First-principles data

compound & symmetry & system & method & remark & maximum zone-center phonon frequency (no LO-TO splitting) [cm⁻¹] \\
\hline
intermetallic EuZn3In & I4mm & - & HSEsol & without LO-TO splitting & 177 \\
CTe2 & R-3c & - & rVV10 & without LO-TO splitting & 1075 \\
Pb2Si3C4Ge & R3m & at 6 GPa & DFT-PBEsol & without LO-TO splitting & 861 \\
InGa3AlSb5 & R3m & -2% biaxial strain in the (0001) plane & DFT-PBEsol & without LO-TO splitting & 322 \\
Mg4PdCu & I422 & - & PET-OMat-S (machine-learned potential) & without LO-TO splitting & 262 \\
platinum telluride PtTe2 & Fd-3m & - & DFT-PBEsol & without LO-TO splitting & 179 \\
InAl3P2Sb2 & Cm & on the lattice of GaAl3P2Sb2 & DFT-r2SCAN & without LO-TO splitting & 457 \\
ordered Cd0.8Hg0.2S0.2Se0.8 & R3m & +0.8% (0001) biaxial strain & DFT-PBEsol & without LO-TO splitting & 268 \\
GaAl3P3As & Pmm2 & - & r2SCAN+D4 & without LO-TO splitting & 469 \\
Na2In2OSe3 & C2 & - & MACE-MPA-0+D3(BJ) (machine-learned potential) & without LO-TO splitting & 519 \\
ScTiAg & P4/nmm & - & PET-OMAD-S (machine-learned potential) & without LO-TO splitting & 283 \\
barium strontium germanide BaSrGe & F-43m & - & DFT (LDA) & without LO-TO splitting & 110 \\